First-principles data

tetragonal USc₂O₆ [P4₂/mnm] | DFT (r2SCAN) | conduction-band effective mass 37.00 m_0
K2Mn3(HPO3)4 [R-3m] | r²SCAN+U | conduction-band effective mass 9.00 m_0
Ga2PaCl8 [C2/m] | r²SCAN+rVV10 | conduction-band effective mass 12.00 m_0
BaGaAlSe4 [P4/nbm] | r²SCAN+rVV10 | conduction-band effective mass 0.34 m_0
triclinic In₂ZnTe₂Se₂ [P1] | r²SCAN+rVV10 | conduction-band effective mass 0.15 m_0
4H-AlN | DFT (r2SCAN) | conduction-band effective mass 0.46 m_0
monoclinic NpH₂Br₈ [C2/m] | r²SCAN+rVV10 | conduction-band effective mass 5.60 m_0
orthorhombic VPaKO₄ [Imma] | r²SCAN+U | conduction-band effective mass 12.00 m_0
monoclinic C₈H₁₂N₂O₈Zn [P2₁/c] | r²SCAN+rVV10 | conduction-band effective mass 17.00 m_0
CaYInBr6 [P-31c] | r²SCAN+rVV10 | conduction-band effective mass 1.30 m_0
ZrP2O7 [P21/c] | DFT (r2SCAN) | conduction-band effective mass 2.00 m_0
monoclinic C₆H₁₆Ag₂Br₄N₂ [P2₁/c] | r²SCAN+rVV10 | conduction-band effective mass 0.73 m_0